Computed values

NiRhCo2 (P3m1), on the lattice of RuRhCo2 by PBE => density of states within about 0.2 eV of the Fermi level 1.114 states/eV per atom, mean Fermi velocity 2.866 10⁵ m/s, spin polarisation near the Fermi level -46.43 %, largest spin moment on one atom 1.812 μB
wurtzite GaAs by HSE06 => calculated smallest direct gap 1.376 eV; vs measured: GaAs (sphalerite, F-43m): band gap 1.42 eV (298 K)
tantalum niobium carbide TaNb2C3 (Immm, No. 71), uniaxial strain ∥ [001]: -0.75% by r²SCAN => longest distance from Ta to its first shell of neighbours 2.241 Å, mean transverse strain 0.181 %
hafnium zirconium oxide HfZr3O8 (P1, No. 1) by HSE06@PBE => calculated band gap 5.6 eV
SnSi6C4Ge3 (R3m, No. 160) by MACE-MPA-0 (machine-learned potential) => formation energy 0.1 eV/atom
SnC (P63mc), at 16 GPa by r²SCAN => calculated smallest direct gap 1.625 eV
iron tantalum oxide FeTaO4 (Cmmm, No. 65) by LDA+U (remark: not the ground state) => net magnetic moment 0.8 μB/atom
In3GaSe3S (P3m1), at 4 GPa by GW (G0W0 from PBE) => calculated band gap 1.4 eV
In6SbAs5 (P3m1, No. 156), uniaxial strain ∥ [0001]: -3% by GFN1-xTB (tight binding) => energy relative to the unstrained cell 3.958 meV/atom, uniaxial stress, positive in tension -1.386 GPa
HfSiC2 (P63mc, No. 186) by PET-OMAD-S (machine-learned potential) (remark: without LO-TO splitting) => highest zone-center phonon frequency 827 cm-1
tin platinum sulfide SnPtS4, ultrathin sheet by PBE => lattice constant a 3.638 Å, lattice constant b 6.284 Å, mean distance to the nearest neighbour 2.440 Å, height between the outermost atoms 2.811 Å
PbCdS2 (P3m1) by PBEsol => formation energy -0.5 eV/atom